Within PBEsol, CSi2N4 (P2_1/m) (+2% [010] uniaxial strain, lateral dimensions fixed) is found to have a mean distance to the closest neighbouring atom of 1.585 Å, a shortest Si–X distance (X in the first shell) of 1.717 Å and a longest Si–X distance (X = first-shell neighbor) of 1.760 Å. Within PBE, Sn5Si7 (P3m1) (fixed Ge5Si7 cell) is found to have a mean distance to the closest neighbouring atom of 2.357 Å and a ⟨dNN⟩ (Sn site, 4-fold coordination) of 2.518 Å. La2MnSnO6 (C2/m) (+2% uniaxial strain along [100], other dimensions held) was studied in PBEsol, where its mean distance to the closest neighbouring atom equals 2.139 Å, its shortest Sn–X distance (X in the first shell) equals 2.079 Å and its longest Sn–X distance (X = first-shell neighbor) equals 2.091 Å. GeZr2O6 (I4/mmm) (on the lattice of NbZr2O6) was studied in PBEsol, where its mean distance to the closest neighbouring atom equals 2.165 Å and its ⟨dNN⟩ (Ge site, 8-fold coordination) equals 2.147 Å. Within LDA, Ge3Si3N8 (R3) ((0001) plane strained biaxially by +1.6%, remaining dimensions unchanged) is found to have a mean distance to the closest neighbouring atom of 1.776 Å, a shortest Si–X distance (X in the first shell) of 1.741 Å and a longest Si–X distance (X = first-shell neighbor) of 1.805 Å. Sn4S3Se (Cmmm) ((001) plane strained biaxially by +2.25%, remaining dimensions unchanged) was studied in PBEsol, where its mean distance to the closest neighbouring atom equals 2.919 Å, its shortest S–X distance (X in the first shell) equals 2.888 Å and its longest S–X distance (X = first-shell neighbor) equals 2.963 Å. FeSi-type RuSi (P213) (+1.5% uniaxial strain along [001], other dimensions held) was studied in PBE, where its mean distance to the closest neighbouring atom equals 2.407 Å, its shortest Ru–X distance (X in the first shell) equals 2.407 Å and its longest Ru–X distance (X = first-shell neighbor) equals 2.922 Å. Ag2PdSn (F-43m) (fixed Ag2NiSn cell) was studied in PBEsol, where its mean distance to the closest neighbouring atom equals 2.757 Å and its ⟨dNN⟩ (Pd site, 8-fold coordination) equals 2.757 Å. LaY (P3m1) ([1-100]–[11-20] shear strain: +2.25%) was studied in r2SCAN, where its mean distance to the closest neighbouring atom equals 3.601 Å, its shortest Y–X distance (X in the first shell) equals 3.557 Å and its longest Y–X distance (X = first-shell neighbor) equals 3.734 Å. Within PBE, NiGa2O4 (R3m) (+2.25% uniaxial strain along [0001], other dimensions held) is found to have a mean distance to the closest neighbouring atom of 1.975 Å, a shortest Ni–X distance (X in the first shell) of 1.973 Å and a longest Ni–X distance (X = first-shell neighbor) of 2.116 Å. Within PBE, SnSiGe2 (P-4m2) ((001) plane strained biaxially by +2%, remaining dimensions unchanged) is found to have a mean distance to the closest neighbouring atom of 2.553 Å, a shortest Ge–X distance (X in the first shell) of 2.513 Å and a longest Ge–X distance (X = first-shell neighbor) of 2.671 Å. Within PBEsol, anatase-type zirconium oxide (I4_1/amd) (remark: doubtful) is found to have a mean distance to the closest neighbouring atom of 2.060 Å, an a of 3.990 Å, a lattice constant c of 10.62 Å and a ⟨dNN⟩ (Zr site, 6-fold coordination) of 2.087 Å.